First-principles data

An O atom (neighbours Ga at 1.83 Å (which has 3 O), In at 2.16 Å (5 O), In at 2.20 Å (6 O); 4.43 Å from the defect) at an O vacancy holding one H (charge 0; as H on metal; the missing O was bonded to 3 In; nearest metals In at 1.9 Å, In at 2.3 Å, In at 2.8 Å, In at 3.1 Å and Ga at 3.1 Å) in amorphous In-Ga-Zn-O (In:Ga:Zn = 4:1:1) was studied in r²SCAN (remark: a learned potential made the glass; the structure isn't a minimum in HSE06; this form is never the stable one in HSE06), where its net s spin on the atom (in its PAW sphere) equals 0.005 electrons and its net p spin on the atom (in its PAW sphere) equals 0.076 electrons.
Within HSE06 on r2SCAN geometries, a Ga atom (neighbours O at 1.82, 1.83, 1.86 and 1.87 Å; nearest metal Ga at 3.16 Å; 3.92 Å from the defect) at an O vacancy holding one H (charge 0; as H on metal; the missing O was bonded to 3 In and 1 Ga; nearest metals Ga at 1.7 Å, In at 2.2 Å, In at 2.7 Å, In at 2.8 Å and Ga at 3.5 Å) in amorphous ternary oxide containing indium and gallium in a mole ratio of 1 to 1 (remark: a learned potential made the glass; this form is never the stable one in HSE06) is found to have a net s spin on the atom (in its PAW sphere) of 0.005 electrons, a net p spin on the atom (in its PAW sphere) of 0.006 electrons and a net d spin on the atom (in its PAW sphere) of 0.001 electrons.
A Ga atom (neighbours O at 1.86, 1.93 and 1.99 Å; nearest metal Ga at 2.94 Å; 3.07 Å from the defect) with the most spin in its sphere at an O vacancy holding one H (charge 0; as H on metal; the missing O was bonded to 2 Ga and 1 Zn; nearest metals Ga at 1.6 Å, Zn at 2.1 Å, Ga at 2.8 Å, Ga at 3.1 Å and Ga at 3.2 Å) in amorphous ternary oxide containing gallium and zinc in a mole ratio of 5 to 1 was studied in r²SCAN (remark: a learned potential made the glass; this form is never the stable one in HSE06), where its net s spin on the atom (in its PAW sphere) equals 0.193 electrons, its net p spin on the atom (in its PAW sphere) equals 0.095 electrons and its net d spin on the atom (in its PAW sphere) equals 0.006 electrons.
Within HSE06 on r2SCAN geometries, an O atom (neighbours Ga at 1.84 Å (which has 4 O), Ga at 1.85 Å (4 O), Ga at 2.09 Å (4 O); 2.84 Å from the defect) at an O vacancy with one H 2.5 Å away (charge 0; as H on metal; the missing O was bonded to 3 Ga; the metals nearest to the vacant site are Ga at 1.8 Å, Ga at 1.8 Å, Ga at 2.5 Å, Ga at 3.1 Å and Ga at 3.4 Å) in amorphous Ga2O3 (a-Ga2O3) (remark: a learned potential made the glass; this form is never the stable one in HSE06) is found to have a net s spin on the atom (in its PAW sphere) of 0.011 electrons and a net p spin on the atom (in its PAW sphere) of 0.050 electrons.
Within HSE06 on r2SCAN geometries, an O atom (neighbours Ga at 1.90 Å (which has 4 O), Ga at 1.96 Å (4 O), Zn at 1.99 Å (3 O), Zn at 2.19 Å (4 O); 2.9 Å from the defect) at an O vacancy with one H 2.5 Å away (charge 0; as H on metal; the missing O was bonded to 1 Ga and 2 Zn; the metals nearest to the vacant site are Ga at 1.6 Å, Zn at 1.7 Å, Zn at 2.3 Å, Ga at 3.2 Å and Ga at 3.4 Å) in amorphous ternary oxide containing gallium and zinc in a mole ratio of 1 to 1 (remark: a learned potential made the glass; this form is never the stable one in HSE06) is found to have a net s spin on the atom (in its PAW sphere) of 0.004 electrons and a net p spin on the atom (in its PAW sphere) of 0.040 electrons.
Within HSE06 on r2SCAN geometries, an O atom (neighbours Ga at 1.83 Å (which has 3 O), In at 2.05 Å (4 O), In at 2.15 Å (6 O); 3.7 Å from the defect) at an O vacancy holding one H (charge 0; as H on metal; the missing O was bonded to 2 In and 1 Ga; nearest metals In at 2.0 Å, In at 2.1 Å, Ga at 2.2 Å, Ga at 3.4 Å and In at 3.5 Å) in InGaZnO4 quenched into the amorphous state at 270 K ps⁻¹ (remark: a learned potential made the glass; the structure isn't a minimum in HSE06; this form is never the stable one in HSE06) is found to have a net s spin on the atom (in its PAW sphere) of 0.006 electrons and a net p spin on the atom (in its PAW sphere) of 0.070 electrons.
Within r²SCAN, an In atom (neighbours O at 2.11, 2.12, 2.12, 2.22 and 2.25 Å; nearest metal Zn at 3.07 Å; 3.85 Å from the defect) at an O vacancy holding one H (charge 0; as H on metal; the missing O was bonded to 1 In and 3 Zn; nearest metals Zn at 1.7 Å, Zn at 2.0 Å, Zn at 2.2 Å, In at 2.7 Å and Zn at 3.2 Å) in amorphous ternary oxide containing indium and zinc in a mole ratio of 1 to 5 (remark: a learned potential made the glass) is found to have a net s spin on the atom (in its PAW sphere) of 0.002 electrons, a net p spin on the atom (in its PAW sphere) of 0.003 electrons and a net d spin on the atom (in its PAW sphere) of 0.001 electrons.
An O atom (neighbours Zn at 2.07 Å (which has 4 O), In at 2.10 Å (3 O), In at 2.13 Å (5 O), In at 2.27 Å (6 O); 4.04 Å from the defect) at an O vacancy holding one H (charge 0; as H on metal; the missing O was bonded to 3 In; nearest metals In at 2.1 Å, In at 2.2 Å, In at 2.8 Å, In at 2.9 Å and In at 3.5 Å) in amorphous ternary oxide containing indium and zinc in a mole ratio of 2 to 1 was studied in HSE06 on r2SCAN geometries (remark: a learned potential made the glass; the structure isn't a minimum in HSE06; this form is never the stable one in HSE06), where its net s spin on the atom (in its PAW sphere) equals 0.008 electrons and its net p spin on the atom (in its PAW sphere) equals 0.095 electrons.
A Ga atom (neighbours O at 1.85, 1.88, 1.89, 1.97 and 2.04 Å; nearest metal Zn at 2.85 Å; 3.62 Å from the defect) at an O vacancy (charge +1; the missing O was bonded to 2 Ga and 1 Zn; nearest metals Ga at 1.6 Å, Zn at 1.8 Å, Ga at 3.1 Å, Zn at 3.3 Å and Ga at 3.5 Å) in amorphous ternary oxide containing gallium and zinc in a mole ratio of 2 to 1 was studied in LAK on r2SCAN geometries (remark: a learned potential made the glass; this form is never the stable one in HSE06), where its net s spin on the atom (in its PAW sphere) equals 0.002 electrons, its net p spin on the atom (in its PAW sphere) equals 0.001 electrons and its net d spin on the atom (in its PAW sphere) equals 0.001 electrons.
Within LAK on r2SCAN geometries, a Ga atom (neighbours O at 1.85, 1.90 and 1.92 Å; nearest metal Zn at 2.87 Å; 1.64 Å from the defect) with the most spin in its sphere at an O vacancy (charge +1; the missing O was bonded to 1 Ga and 2 Zn; nearest metals Ga at 1.6 Å, Zn at 1.9 Å, Zn at 2.1 Å, Ga at 2.9 Å and Zn at 3.4 Å) in amorphous ternary oxide containing gallium and zinc in a mole ratio of 1 to 2 (remark: a learned potential made the glass; this form is never the stable one in HSE06) is found to have a net s spin on the atom (in its PAW sphere) of 0.132 electrons, a net p spin on the atom (in its PAW sphere) of 0.121 electrons and a net d spin on the atom (in its PAW sphere) of 0.002 electrons.
A Zn atom (neighbours O at 1.92, 1.94 and 1.97 Å; nearest metal Zn at 2.75 Å; 1.89 Å from the defect) at an O vacancy with one H 2.7 Å away (charge 0; as H on metal; the missing O was bonded to 1 In and 3 Zn; the metals nearest to the vacant site are Zn at 1.8 Å, Zn at 1.9 Å, Zn at 1.9 Å, In at 2.6 Å and In at 2.9 Å) in amorphous ternary oxide containing indium and zinc in a mole ratio of 1 to 2 was studied in LAK on r2SCAN geometries (remark: a learned potential made the glass; it may ionize in a larger cell; this form is never the stable one in HSE06), where its net s spin on the atom (in its PAW sphere) equals 0.026 electrons, its net p spin on the atom (in its PAW sphere) equals 0.043 electrons and its net d spin on the atom (in its PAW sphere) equals 0.014 electrons.
Within HSE06 on r2SCAN geometries, an H atom (neighbours Ga at 1.54 Å (which has 3 O); nearest O at 2.64 and 2.77 Å) at an O vacancy with one H 2.3 Å away (charge 0; as H on metal; the missing O was bonded to 2 Ga and 1 Zn; the metals nearest to the vacant site are Ga at 1.6 Å, Zn at 2.6 Å, Ga at 2.9 Å, Zn at 3.4 Å and Ga at 3.4 Å) in amorphous In-Ga-Zn oxide (In:Ga:Zn = 2:3:1) (remark: a learned potential made the glass; this form is never the stable one in HSE06) is found to have a net s spin on the atom (in its PAW sphere) of 0.007 electrons.
An In atom (neighbours O at 2.04, 2.04 and 2.15 Å; nearest metal Zn at 3.13 Å; 2.71 Å from the defect) with the most spin in its sphere at an O vacancy holding one H (charge 0; as H on metal; the missing O was bonded to 4 In; nearest metals In at 1.8 Å, In at 2.4 Å, In at 2.7 Å, In at 2.7 Å and Zn at 3.4 Å) in amorphous In-Zn oxide (In:Zn = 5:1) was studied in HSE06 on r2SCAN geometries (remark: a learned potential made the glass; it may ionize in a larger cell; this form is never the stable one in HSE06), where its net s spin on the atom (in its PAW sphere) equals 0.128 electrons, its net p spin on the atom (in its PAW sphere) equals 0.091 electrons and its net d spin on the atom (in its PAW sphere) equals 0.004 electrons.
Within LAK on r2SCAN geometries, an O atom (neighbours Ga at 1.88 Å (which has 4 O), Ga at 1.93 Å (3 O), Zn at 2.07 Å (4 O), Zn at 2.09 Å (4 O); 3.27 Å from the defect) at an O vacancy holding one H (charge 0; as H on metal; the missing O was bonded to 1 Ga and 2 Zn; nearest metals Ga at 1.8 Å, Zn at 1.9 Å, Zn at 1.9 Å, Zn at 3.2 Å and Zn at 3.3 Å) in amorphous ternary oxide containing gallium and zinc in a mole ratio of 1 to 5 (remark: a learned potential made the glass; it may ionize in a larger cell; this form is never the stable one in HSE06) is found to have a net s spin on the atom (in its PAW sphere) of 0.010 electrons and a net p spin on the atom (in its PAW sphere) of 0.053 electrons.
Within HSE06 on r2SCAN geometries, a Ga atom (neighbours O at 1.85, 1.85 and 1.85 Å; nearest metal Ga at 2.78 Å; 1.99 Å from the defect) with the most spin in its sphere at an O vacancy (charge +1; the missing O was bonded to 3 Ga; nearest metals Ga at 1.9 Å, Ga at 2.0 Å, Ga at 2.4 Å, Ga at 2.9 Å and In at 3.7 Å) in amorphous ternary oxide containing indium and gallium in a mole ratio of 1 to 5 (remark: a learned potential made the glass; this form is never the stable one in HSE06) is found to have a net s spin on the atom (in its PAW sphere) of 0.067 electrons, a net p spin on the atom (in its PAW sphere) of 0.086 electrons and a net d spin on the atom (in its PAW sphere) of 0.009 electrons.
An O atom (neighbours Zn at 1.88 Å (which has 3 O), Zn at 2.01 Å (4 O), Zn at 2.02 Å (4 O), Zn at 2.10 Å (4 O); 2.3 Å from the defect) at an O vacancy with one H 4.0 Å away (charge 0; as H on metal; the missing O was bonded to 4 Zn; the metals nearest to the vacant site are Zn at 1.7 Å, Zn at 1.9 Å, Zn at 2.0 Å, In at 2.5 Å and Zn at 3.2 Å) in amorphous In-Ga-Zn-O (In:Ga:Zn = 5:1:6) was studied in LAK on r2SCAN geometries (remark: a learned potential made the glass; it may ionize in a larger cell; this form is never the stable one in HSE06), where its net s spin on the atom (in its PAW sphere) equals 0.004 electrons and its net p spin on the atom (in its PAW sphere) equals 0.060 electrons.
Within HSE06 on r2SCAN geometries, an In atom (neighbours O at 2.08, 2.08, 2.10, 2.18 and 2.34 Å; nearest metal Zn at 3.13 Å; 4.15 Å from the defect) at an O vacancy holding one H (charge 0; as H on metal; the missing O was bonded to 2 In and 2 Zn; nearest metals Zn at 1.8 Å, In at 2.1 Å, Zn at 2.5 Å, In at 2.5 Å and Zn at 3.7 Å) in amorphous In-Ga-Zn-O (In:Ga:Zn = 3:1:1) (remark: a learned potential made the glass; it may ionize in a larger cell; this form is never the stable one in HSE06) is found to have a net s spin on the atom (in its PAW sphere) of 0.004 electrons, a net p spin on the atom (in its PAW sphere) of 0.001 electrons and a net d spin on the atom (in its PAW sphere) of 0.000 electrons.
An In atom (neighbours O at 2.03, 2.09, 2.14, 2.24 and 2.46 Å; nearest metal Ga at 3.19 Å; 2.17 Å from the defect) at an O vacancy with one H 2.3 Å away (charge 0; as H on metal; the missing O was bonded to 1 In and 2 Ga; the metals nearest to the vacant site are Ga at 1.7 Å, Ga at 2.0 Å, In at 2.2 Å, Zn at 3.1 Å and Ga at 3.2 Å) in amorphous In-Ga-Zn oxide (In:Ga:Zn = 1:4:1) was studied in LAK on r2SCAN geometries (remark: a learned potential made the glass; this form is never the stable one in HSE06), where its net s spin on the atom (in its PAW sphere) equals 0.005 electrons, its net p spin on the atom (in its PAW sphere) equals 0.003 electrons and its net d spin on the atom (in its PAW sphere) equals 0.003 electrons.
A Zn atom (neighbours O at 1.94, 1.96, 2.03 and 2.08 Å; nearest metal Zn at 2.90 Å; 4.67 Å from the defect) at an O vacancy holding one H (charge 0; as H on metal; the missing O was bonded to 3 In and 1 Zn; nearest metals Zn at 2.3 Å, In at 2.3 Å, In at 2.3 Å, In at 2.6 Å and In at 3.0 Å) in amorphous In-Ga-Zn oxide (In:Ga:Zn = 1:3:6) was studied in HSE06 on r2SCAN geometries (remark: a learned potential made the glass; it may ionize in a larger cell; this form is never the stable one in HSE06), where its net s spin on the atom (in its PAW sphere) equals 0.010 electrons, its net p spin on the atom (in its PAW sphere) equals 0.005 electrons and its net d spin on the atom (in its PAW sphere) equals 0.001 electrons.
Within HSE06 on r2SCAN geometries, an O atom (neighbours Zn at 1.90 Å (which has 3 O), Zn at 1.99 Å (4 O), Zn at 2.03 Å (5 O), In at 2.40 Å (5 O); 2.14 Å from the defect) at an O vacancy with one H 3.8 Å away (charge 0; as H on metal; the missing O was bonded to 2 In and 1 Zn; the metals nearest to the vacant site are Zn at 1.6 Å, Ga at 1.8 Å, Zn at 2.2 Å, Zn at 3.1 Å and In at 3.1 Å) in amorphous In-Ga-Zn-O (In:Ga:Zn = 2:1:2) (remark: a learned potential made the glass; this form is never the stable one in HSE06) is found to have a net s spin on the atom (in its PAW sphere) of 0.004 electrons and a net p spin on the atom (in its PAW sphere) of 0.055 electrons.
An In atom (neighbours O at 2.10, 2.11, 2.12, 2.13, 2.21 and 2.40 Å; nearest metal Ga at 3.13 Å; 4.81 Å from the defect) at an O vacancy (charge +1; the missing O was bonded to 1 In and 2 Ga; nearest metals Ga at 1.6 Å, In at 1.8 Å, Ga at 2.6 Å, Ga at 3.3 Å and In at 3.4 Å) in amorphous ternary oxide containing indium and gallium in a mole ratio of 1 to 2 was studied in r²SCAN (remark: a learned potential made the glass; this form is never the stable one in HSE06), where its net s spin on the atom (in its PAW sphere) equals 0.002 electrons, its net p spin on the atom (in its PAW sphere) equals 0.002 electrons and its net d spin on the atom (in its PAW sphere) equals 0.001 electrons.
A Zn atom (neighbours O at 1.93, 1.96 and 2.01 Å; H at 1.75 Å; nearest metal Ga at 2.94 Å; 1.75 Å from the defect) at an O vacancy holding one H (charge 0; as H on metal; the missing O was bonded to 1 Ga and 2 Zn; nearest metals Ga at 1.9 Å, Zn at 2.0 Å, Zn at 2.3 Å, In at 2.8 Å and Zn at 3.5 Å) in amorphous In-Ga-Zn-O (In:Ga:Zn = 1:1:4) was studied in LAK on r2SCAN geometries (remark: a learned potential made the glass; it may ionize in a larger cell; this form is never the stable one in HSE06), where its net s spin on the atom (in its PAW sphere) equals 0.002 electrons, its net p spin on the atom (in its PAW sphere) equals 0.003 electrons and its net d spin on the atom (in its PAW sphere) equals 0.002 electrons.
An O atom (neighbours Zn at 1.91 Å (which has 4 O), Zn at 1.97 Å (4 O), In at 2.15 Å (5 O), In at 2.36 Å (6 O); 2.5 Å from the defect) at an O vacancy with one H 3.5 Å away (charge 0; as H on metal; the missing O was bonded to 1 In, 1 Ga and 2 Zn; the metals nearest to the vacant site are In at 1.7 Å, In at 2.2 Å, In at 2.3 Å, Zn at 2.9 Å and Ga at 3.4 Å) in amorphous In-Ga-Zn-O (In:Ga:Zn = 4:2:3) was studied in HSE06 on r2SCAN geometries (remark: a learned potential made the glass; this form is never the stable one in HSE06), where its net s spin on the atom (in its PAW sphere) equals 0.003 electrons and its net p spin on the atom (in its PAW sphere) equals 0.038 electrons.
Within r²SCAN, an O atom (neighbours Ga at 1.89 Å (which has 5 O), In at 2.18 Å (6 O), In at 2.24 Å (5 O), In at 2.26 Å (6 O); 3.58 Å from the defect) at an O vacancy holding one H (charge 0; as H on metal; the missing O was bonded to 2 In and 2 Ga; nearest metals In at 1.8 Å, Ga at 2.1 Å, In at 2.5 Å, Ga at 2.9 Å and In at 3.0 Å) in amorphous ternary oxide containing indium and gallium in a mole ratio of 2 to 1 (remark: a learned potential made the glass; it may ionize in a larger cell; this form is never the stable one in HSE06) is found to have a net s spin on the atom (in its PAW sphere) of 0.005 electrons and a net p spin on the atom (in its PAW sphere) of 0.047 electrons.